Crystal & Space group & System & Functional & Result \\
\hline
RbK2Ni2O4 & Cmcm, no. 63 & - & PBE+U & lattice constant a 6.193 Å; lattice constant b 9.222 Å; lattice constant c 10.71 Å \\
ZrSi2O6 & C222 & -2% uniaxial strain along [100] & GGA-PBE & lattice constant a 5.107 Å; lattice constant b 10.01 Å; lattice constant c 6.105 Å; density 2.591 g/cm³; mean distance to the nearest neighbour 1.664 Å; shortest distance from O to its first shell of neighbours 1.622 Å \\